Computed values

compound, symmetry, theory, calculated bandgap [eV]
Ti2SnSrO6, P4mm, HSE03, 2.1